DFT results

yttrium scandium indium nitride (YSc2InN4) (No. 160), (0001) biaxial strain, ε = -1.2%
functional: r2SCAN
mh* (harmonic average over directions): 0.422 mₑ

H2SeO3 (No. 1), P = 4 GPa
functional: r2SCAN+D3(BJ)
mh* (harmonic average over directions): 1.893 mₑ

tin zirconium titanium oxide (Sn2ZrTiO6) (No. 25), under uniaxial strain of -3% in the [010] direction
functional: PBEsol
remark: doubtful
mh* (harmonic average over directions): 0.434 mₑ

titanium oxide (TiO2) (No. 154), (11-20) biaxial strain, ε = +1.2%
functional: r2SCAN
remark: doubtful
mh* (harmonic average over directions): 1.714 mₑ
experiment: unstrained TiO2 (anatase, I41/amd): hole mass 0.8 m_e (298 K)

Au3TaS2Te2 (No. 35), (010) biaxial strain, ε = -1.6%
functional: SCAN
mh* (harmonic average over directions): 0.272 mₑ
ΔE vs. the undeformed cell: 3.897 meV/atom
mean in-plane stress σ∥ (positive = tensile): -1.420 GPa

BiSbSeTe2, two-dimensional structure, +4.5% in-plane uniaxial strain perpendicular to the shortest lattice vector
functional: r2SCAN
mh* (harmonic average over directions): 0.433 mₑ
ΔE vs. the undeformed cell: 12.39 meV/atom
2D uniaxial stress σ (positive in tension): 2.793 N/m

Cd4HgZnS6 (Cm), at 2 GPa
functional: LDA
mh* (harmonic average over directions): 0.208 mₑ

barium cadmium phosphide (BaCd2P2) (No. 164)
functional: PW91
mh* (harmonic average over directions): 0.164 mₑ

Cs2Tl2I3Cl3 (No. 160), (0001) biaxial strain, ε = -0.5%
functional: LDA
mh* (harmonic average over directions): 0.648 mₑ

MgGeSn4O6 (No. 99)
functional: rev-vdW-DF2
mh* (harmonic average over directions): 1.568 mₑ

ordered Hf0.5Zr0.5O2 (No. 59), (001) biaxial strain, ε = -3%
functional: PBEsol
remark: doubtful
mh* (harmonic average over directions): 1.096 mₑ

magnesium cadmium zinc telluride (MgCdZn2Te4) (No. 115)
functional: r2SCAN
mh* (harmonic average over directions): 0.281 mₑ

ZrSi7C8 (No. 156)
functional: PBE
mh* (harmonic average over directions): 1.068 mₑ

Mg2SiGeO6 (No. 146)
functional: PBE
remark: doubtful
mh* (harmonic average over directions): 2.316 mₑ

lonsdaleite (C) (P63/mmc), +2% biaxial strain in the (0001) plane, other dimensions held
functional: LDA
mh* (harmonic average over directions): 0.463 mₑ
experiment: unstrained C (diamond, Fd-3m): hole mass 0.75 m_e (300 K, density-of-states)

lead hafnium titanium oxide (Pb2HfTiO6) (No. 99), (001) biaxial strain, ε = +1%
functional: PBE
mh* (harmonic average over directions): 0.581 mₑ
ΔE vs. the undeformed cell: 1.592 meV/atom
mean in-plane stress σ∥ (positive = tensile): 1.950 GPa